Calculated properties

- Al3Pd4Sr2 in Cmce: DFT-r2SCAN DOS at EF 0.42 per eV per atom
- Ba7O2Sb3 in I4/mmm: r²SCAN+rVV10 DOS at EF 0.40 per eV per atom
- BaCaMg2Si2 in P-3m1: DFT-r2SCAN DOS at EF 0.10 per eV per atom
- CaGa in Pnma: DFT-r2SCAN DOS at EF 0.59 per eV per atom
- Pd4Sc5Zn in P4/mmm: DFT-r2SCAN DOS at EF 0.70 per eV per atom
- CoIn2La6Zn in R-3: DFT-r2SCAN DOS at EF 0.60 per eV per atom
- Ga2Zn4Zr3 in C2/m: DFT-r2SCAN DOS at EF 0.38 per eV per atom
- Mn2Au8In in C2/m: DFT-r2SCAN DOS at EF 0.27 per eV per atom
- AuLa3Pd3 in C2/m: DFT-r2SCAN DOS at EF 0.70 per eV per atom
- Mo9W in P4/mmm: DFT-r2SCAN DOS at EF 0.54 per eV per atom
- CrTa3 in Immm: DFT-r2SCAN DOS at EF 0.91 per eV per atom
- Ga2LaNi3 in P6/mmm: DFT-r2SCAN DOS at EF 0.54 per eV per atom
- Pd8In2Al in Immm: DFT-r2SCAN DOS at EF 0.29 per eV per atom
- BaSrZn2 in P4/mmm: DFT-r2SCAN DOS at EF 0.67 per eV per atom
- Ge4Ni11Y3 in P63/mmc: DFT-r2SCAN DOS at EF 0.83 per eV per atom
- PuSb in Fm-3m: r²SCAN+rVV10 DOS at EF 0.28 per eV per atom
- Ba2CuZn2 in C2/m: DFT-r2SCAN DOS at EF 0.72 per eV per atom
- Pt3Sc2Ti in Immm: DFT-r2SCAN DOS at EF 0.46 per eV per atom
- CoCu3Ga6 in P3m1: DFT-r2SCAN DOS at EF 0.22 per eV per atom
- Ga5In5Sn in P-6m2: DFT-r2SCAN DOS at EF 0.43 per eV per atom
- La2Ni4P3Sb in P-4m2: DFT-r2SCAN DOS at EF 0.43 per eV per atom
- Ge3Sc2Zn6 in P-62m: DFT-r2SCAN DOS at EF 0.18 per eV per atom
- Ca3Zn2In2 in Cmmm: DFT-r2SCAN DOS at EF 0.47 per eV per atom
- O20Ru4Sr10Ti in I4/mmm: DFT-r2SCAN DOS at EF 0.18 per eV per atom